Calculated properties

Compound, Case, Method, Remark, "Trap energy E_T − E_V for the +2/+1 transition, with respect to the a-InGaZnO4 valence band [eV]", "Trap energy E_T − E_V for the -1/-2 transition, with respect to the a-InGaZnO4 valence band [eV]"
interstitial oxygen near the interface between amorphous SiO2 and the underlying amorphous InGaZnO4, "depth of 3.7 Å in amorphous InGaZnO4 from interface 1, 1 O neighbor(s) in charge state +2, 2 Ga and 1 In neighbor(s) in charge state -2", TASK, one site in one model; a metastable level in HSE06; the glass itself may hold the carrier; includes a wider rearrangement of the stack; not converged with the cell's size; its depth differs with its charge; the same calculation in HSE06 missed its lab check, 1.69, 0.81